Within r²SCAN, HfPd9Cu2 [P4/mmm] (remark: metallic, and in good metals electrons carry most of the heat) is found to have a bulk over shear modulus of 3.17, a longitudinal sound speed of 4.63 km/s, a transverse sound speed of 2.18 km/s, a mean sound speed of 2.46 km/s, a Debye temperature of 298 K and a minimum lattice thermal conductivity of 0.83 W/(m K).
LaBeGe2 [Cmcm] was studied in r²SCAN, where its permittivity at 633 nm (ε1) equals 2.9 and its permittivity at 633 nm (ε2) equals 19.